## GaN(0001) with a mixed termination of 75% Ga–NH2 and 25% Ga–NH3, after F replaces 1.0 × 10¹⁴ NH2 per cm², reaction NH2(surface) + HF(g) → F(surface) + NH3(g), 1.05 nm² slab cell
HSE06//r2SCAN+rVV10 results
remark: not checked against measurements; the polar slab has an unscreened field
mean reaction energy (from zero up to this coverage): -1.35 eV

## Ir(111), with a quarter layer of O in fcc hollows (2×2), after adsorbing 15.7 Cl per nm², reaction 1/2 Cl2(g) → Cl(surface), 1.02 nm² slab cell
rev-vdW-DF2//r2SCAN+rVV10 results
remark: r2SCAN+rVV10 missed its lab check; a rebuilt layer, which a real surface needn't reach
mean reaction energy (from zero up to this coverage): -0.81 eV
mean reaction energy (from 11.8 per nm² up to this coverage): -0.29 eV

## initially bare Ru(10-10), after adsorbing 1.1 O per nm², reaction 1/2 O2(g) → O(surface), 0.92 nm² cell
RPBE//r2SCAN+rVV10 results
remark: r2SCAN+rVV10 missed its lab check; its electronic state is in doubt; r2SCAN+rVV10's magnetism here may be an artefact
mean reaction energy (from zero up to this coverage): -2.38 eV

## Si0.5Ge0.5(100), with OH on each dimer's Si and H on its Ge, on alternate sides of the row, after replacing 1.6 OH per nm² by F, reaction OH(surface) + 1/2 F2(g) → F(surface) + 1/2 O2(g) + 1/2 H2(g), 1.23 nm² slab cell
HSE06//r2SCAN+rVV10 results
remark: r2SCAN+rVV10 missed its lab check on metals; one random arrangement of the alloy
mean reaction energy (from zero up to this coverage): -0.71 eV

## initially bare (-111) surface of monoclinic HfO2 with sulfur replacing 10.7 oxygen atoms per square nanometer, reaction O(surface) + H2S(g) → S(surface) + H2O(g), 1.31 nm² slab cell
RPBE//r2SCAN+rVV10 results
remark: not checked against measurements; a rebuilt layer, which a real surface needn't reach
mean reaction energy (from zero up to this coverage): 0.59 eV
mean reaction energy (from 6.9 per nm² up to this coverage): 1.06 eV

## initially bare Ni(111), after adsorbing 14.4 H per nm², reaction 1/2 H2(g) → H(surface), 0.62 nm² cell
r2SCAN+rVV10 results
remark: this method missed its lab check
mean reaction energy (from zero up to this coverage): -0.56 eV
mean reaction energy (from 9.6 per nm² up to this coverage): -0.51 eV

## initially clean Si(100)-p(2×2) with buckled dimers after adsorption of 6.8 Cl atoms per nm², reaction Cl(g) → Cl(surface), 1.18 nm² slab cell
r2SCAN+rVV10 results
remark: this method missed its lab check on metals
mean reaction energy (from zero up to this coverage): -4.16 eV

## initially clean β-Si3N4(10-10) surface after adsorption of 6.8 HCl molecules per nm², reaction HCl(g) → HCl(surface, split or whole), 1.32 nm² slab cell
rev-vdW-DF2//r2SCAN+rVV10 results
remark: not checked against measurements; a rebuilt layer, which a real surface needn't reach
mean reaction energy (from zero up to this coverage): -2.60 eV
mean reaction energy (from 4.5 per nm² up to this coverage): -0.59 eV